Simulation summary

β-silicon nitride in P6₃/m, hexagonal, +1.6% biaxial strain in the (0001) plane by PET-OMAD-S (machine-learned potential) → energy relative to the unstrained structure 8.720 meV per atom, avg. in-plane stress (+ = tension) 8.181 GPa
trigonal Ga₆SbAs₅ in P3m1, trigonal, +1.5% biaxial strain in the (11-20) plane by SevenNet-l3i5 (machine-learned potential) → energy relative to the unstrained structure 3.478 meV per atom, avg. in-plane stress (+ = tension) 1.485 GPa
orthorhombic ordered AlP₀.₂₅As₀.₇₅ in Amm2, orthorhombic, +5.4% shear strain between [001] and [010] by GFN1-xTB (tight binding) → energy relative to the unstrained structure 8.065 meV per atom, shear stress 2.219 GPa
trigonal ordered In₀.₃₇₅Ga₀.₃₇₅Al₀.₂₅As in P3m1, trigonal, +1.2% biaxial strain in the (0001) plane by PET-OMat-S (machine-learned potential) → energy relative to the unstrained structure 2.839 meV per atom, avg. in-plane stress (+ = tension) 1.423 GPa
tetragonal ordered In₀.₅Ga₀.₅N in P-4m2, tetragonal, +1.5% uniaxial strain along [001] by DFT (LDA) → energy relative to the unstrained structure 1.165 meV per atom, uniaxial tensile stress (negative in compression) 1.950 GPa
Cd4HgTe5 in R3m, +0.8% biaxial strain in the (0001) plane by PET-OMat-S (machine-learned potential) → energy relative to the unstrained structure 0.982 meV per atom, avg. in-plane stress (+ = tension) 0.522 GPa
orthorhombic ScGe₂NbO₆ in Amm2, orthorhombic, -3% biaxial strain in the (001) plane, other dimensions held by DFT-PBEsol → energy relative to the unstrained structure 22.68 meV per atom, avg. in-plane stress (+ = tension) -9.743 GPa
monoclinic ordered Hf₀.₂₅Zr₀.₂₅Ti₀.₅O₂ in C2/m, monoclinic, +1% biaxial strain in the (100) plane by SevenNet-0+D3(BJ) (machine-learned potential) → energy relative to the unstrained structure 1.870 meV per atom, avg. in-plane stress (+ = tension) 2.590 GPa
tetragonal ordered Sn₁.₅Ge₀.₅C in I-4m2, tetragonal, +2% uniaxial strain along [110] by PBE+D3(BJ) → energy relative to the unstrained structure 2.307 meV per atom, uniaxial tensile stress (negative in compression) 2.027 GPa
GeSiO4 in C2, +4.5% uniaxial strain along [001] by rigid-ion Morse (force field) (remark: doubtful) → energy relative to the unstrained structure 5.714 meV per atom, uniaxial tensile stress (negative in compression) 2.603 GPa
hcp Li in P63/mmc, +2.4% biaxial strain in the (11-20) plane by SevenNet-l3i5 (machine-learned potential) → energy relative to the unstrained structure 0.764 meV per atom, avg. in-plane stress (+ = tension) 0.376 GPa
Ti2SiGe3 in C222, +2% biaxial strain in the (001) plane by MACE-MPA-0 (machine-learned potential) → energy relative to the unstrained structure 9.709 meV per atom, avg. in-plane stress (+ = tension) 4.761 GPa